formula; system; functional; remark; result
surface-bound CH2CHCH2 on the (0001) facet of ruthenium; 1.02 nm² surface supercell; rev-vdW-DF2; -; E_f per adsorbate at 6.9 nm⁻² (average, referenced to CH4(g) and H2(g)) 2.88 eV
Al/Mo(110) adlayer system with atomic Al; 1.12 nm² surface supercell; optB88-vdW//rev-vdW-DF2; "not checked against measurements; lies above a mixture of thinner and denser layers in rev-vdW-DF2"; "adsorbate formation energy averaged over the layer, 3.6 nm⁻², taking Al(s) as the zero of energy for Al -0.79 eV; adsorbate formation energy averaged over the layer, 5.3 nm⁻², taking Al(s) as the zero of energy for Al -0.82 eV; adsorbate formation energy averaged over the layer, 7.1 nm⁻², taking Al(s) as the zero of energy for Al -0.84 eV; adsorbate formation energy averaged over the layer, 8.9 nm⁻², taking Al(s) as the zero of energy for Al -0.87 eV"
an adlayer of N(CH3)2 on Si-terminated C49-TiSi2(021) (axes a < c < b); 1.36 nm² cell; RPBE//rev-vdW-DF2; not checked against measurements; "integral formation energy per adsorbate at 5.2 nm⁻² coverage, vs. CH4(g), NH3(g) and H2(g) 2.67 eV; integral formation energy per adsorbate at 5.9 nm⁻² coverage, vs. CH4(g), NH3(g) and H2(g) 3.00 eV"
P-adatom-covered hexagonal MoSi2(10-11) (Si-terminated); 1.07 nm² surface supercell; optB88-vdW//rev-vdW-DF2; "not checked against measurements; at best metastable in rev-vdW-DF2"; E_f per adsorbate at 16.9 nm⁻² (average, referenced to PH3(g) and H2(g)) -0.21 eV